First-principles data

Q: What does RPBE at r²SCAN's lattice give for a vacancy of O next to interstitial H in ZrSiO4 (I41/amd) (charge -1, C1 symmetry, local vibrational mode: the highest of 2)?
A: The ν_harm is 1455 cm⁻¹.

Task: estimate the r2SCAN result for Zn at the Σ17 (530)[001] symmetric tilt boundary in bcc Mo (solute on the Mo site 0.5 Å away from the interface plane, boundary area of 0.87 nm² per solute atom) (remark: this method missed its lab check).
Answer: impurity segregation energy with respect to the substitutional position in bulk Mo (negative = attractive) -0.55 eV

Q: What does rev-vdW-DF2 with HSE06 band edges give for an interstitial Cu atom in boron carbide (B4C) (Cm, no. 8) (atoms exchanged with reservoirs of the pure elements) (remark: a lower state may be missing; not checked against measurements)?
A: The formation energy (EF = Eg/2) is 3.70 eV and the preferred defect charge q with the electron chemical potential at mid-gap is 1 e.

Task: estimate the HISS result for an O vacancy near the interface of HfO2 on Si(001) (5.2 Å into the amorphous HfO2 from interface 2, the lower (001) face of Si against HfO2, at a site bonded to 3 Hf) (remark: one site in one model; one charge is only metastable; the glass itself may hold the carrier; the defect moves or rebonds away from this site; a nearby site is lower; a lower structure may be missing; the same calculation in HSE06 missed its lab check).
Answer: +2/0 trap level above the silicon valence band edge 2.05 eV

Task: estimate the HSE06 ΔSCF on r²SCAN geometries result for an O atom (neighbours Zn at 1.98 Å (which has 4 O), In at 2.09 Å (6 O), In at 2.14 Å (4 O), In at 2.58 Å (5 O); 3.72 Å from the defect) at an O vacancy holding two H (charge 0; as two H on metals; the missing O was bonded to 4 In and 1 Zn; nearest metals Zn at 1.7 Å, In at 2.4 Å, In at 2.6 Å, In at 2.7 Å and In at 2.7 Å) in a-In-Zn-O (cation ratio In:Zn = 5:1) (remark: not checked against measurements; a learned potential made the glass).
Answer: ΔBE(O 1s) relative to the O mean in the defect-free film 0.01 eV

Q: What does HSE06 give for substitutional Ge on the N site in aluminum nitride (AlN) (charge +2, spin 3/2, about C3v symmetry, nucleus: Al with 3 N at 1.84 Å and 1 Ge at 2.40 Å, 2.4 Å from the atom with the most spin, mean of 3 alike)?
A: The ²⁷Al quadrupolar coupling constant is 17.5 MHz, the asymmetry parameter η is 0.05, the Voronoi spin population of the atom is 0.165 electrons, the site-projected net spin of s character (PAW sphere) is 0.006 electrons, the integrated p spin density inside the atomic PAW sphere is 0.041 electrons and the d-projected spin magnetization within the atom's PAW sphere is 0.021 electrons.

Q: What does LAK + Landauer transport give for the junction of face-centered cubic iridium (111) with PtSi(010) in the MnP structure (bottom layer named first, 15:3 surface-cell coincidence, residual strain ≤ 2.9%, close-packed rows at 4° to those of the preceding crystal) (remark: the same calculation in r2SCAN missed its lab check on sharp joins of pure metals; an idealized interface)?
A: The resistance-area product is 1.77 fΩ m², the mean reflection coefficient for electrons arriving from the bottom Ir layer is 82.8 %, the mean electron reflection probability for incidence from the upper PtSi is 28.3 % and the Landauer conductance divided by cross-sectional area is 0.3140 ×10¹⁵ S/m².

Task: estimate the rev-vdW-DF2//r²SCAN+rVV10 result for the clean (0001) surface of ruthenium (0.76 nm^2 surface supercell).
Answer: work function (WF) 5.23 eV